1. H4SnNBr3 [R3]: DFT (PBEsol) bulk elastic modulus 15 GPa
2. CsRbSe [P42/mmc]: DFT (PBEsol) bulk elastic modulus 14 GPa
3. MgZr2C [R-3m]: DFT (PBEsol) bulk elastic modulus 92 GPa
4. Ag2HgSnS2Se2 [C2]: MACE-MPA-0 (machine-learned potential) bulk elastic modulus 44 GPa
5. Sn2Ge3Se6 [C2]: DFT (PBEsol) bulk elastic modulus 43 GPa
6. CsRbGeCl4 [I4mm]: DFT-LDA bulk elastic modulus 26 GPa
7. Sc2SnSe [R-3m]: DFT (PBEsol) bulk elastic modulus 78 GPa
8. Mo2PtRh [P4/mmm]: DFT (PBEsol) bulk elastic modulus 302 GPa
9. NaLi2WO3F3 [R3]: DFT (PBEsol) bulk elastic modulus 54 GPa
10. Hf4ZnSnO2 [P-6m2]: SevenNet-l3i5 (machine-learned potential) bulk elastic modulus 126 GPa
11. BaSrN6Cl2 [Pm]: DFT (PBEsol) bulk elastic modulus 42 GPa
12. V4Au2CN [P-3m1]: PET-OMAD-S (machine-learned potential) bulk elastic modulus 199 GPa
13. CdPbN2 [I-42d]: WC bulk elastic modulus 106 GPa
14. Mo5Nb3 [P4/mmm]: DFT (PBEsol) bulk elastic modulus 245 GPa
15. 3C-SiC [F-43m]: AFQMC bulk elastic modulus 227 GPa; vs experimental value: bulk modulus 210 GPa (β (cubic))
16. Li2MgTiSe4 [I-4]: DFT (PBEsol) bulk elastic modulus 33 GPa